{"compound": "Al5PSb2As2", "space_group": "Cm", "method": "PBE+D3", "remark": "doubtful: it includes the strain energy of another functional's geometry", "ΔE_mix vs. Imm2 Al5PAs4 and Imm2 Al5PSb4 [meV atom⁻¹]": 17.15}